Computed values

1. amorphous Ga-Zn oxide (Ga:Zn = 5:1), O atom (bonded to 2 Ga and 2 Zn; 2.85 Å from the defect) at an O vacancy with one H 2.9 Å away (charge -1; as H on metal; the missing O was bonded to 3 Ga; the metals nearest to the vacant site are Ga at 1.5 Å, Ga at 1.6 Å, Ga at 2.1 Å, Ga at 3.1 Å and Ga at 3.5 Å): HSE06 on r2SCAN geometries (remark: such values missed their lab check; a learned potential made the glass; metals trap two of the electrons) oxygen-17 quadrupolar coupling C_Q 3.01 MHz
2. amorphous indium gallium zinc oxide with an atomic ratio of In:Ga:Zn = 1:3:2, O atom (bonded to 4 Zn; 3.44 Å from the defect) at an O vacancy (charge 0; the missing O was bonded to 1 In, 2 Ga and 1 Zn; nearest metals In at 1.6 Å, Ga at 2.0 Å, Zn at 2.1 Å, Ga at 2.2 Å and Zn at 3.6 Å): HSE06 on r2SCAN geometries (remark: such values missed their lab check; a learned potential made the glass) oxygen-17 quadrupolar coupling C_Q -2.12 MHz
3. amorphous indium gallium zinc oxide with an atomic ratio of In:Ga:Zn = 3:2:1, O atom (bonded to 3 In and 1 Ga; 2.77 Å from the defect) at an O vacancy holding two H (charge 0; as two H on metals; the missing O was bonded to 3 In and 1 Ga; nearest metals In at 2.1 Å, Ga at 2.2 Å, In at 2.4 Å, In at 2.4 Å and Ga at 3.7 Å): DFT (r2SCAN) (remark: such values missed their lab check; a learned potential made the glass) oxygen-17 quadrupolar coupling C_Q -2.02 MHz, quadrupolar asymmetry 0.47
4. non-crystalline In-Ga oxide of metal composition In:Ga = 2:1, O atom (bonded to 3 In and 1 Ga at 2.06 to 2.24 Å), defect-free, quenched sample 4: LAK on r2SCAN geometries (remark: such values missed their lab check; a learned potential made the glass) oxygen-17 quadrupolar coupling C_Q -1.65 MHz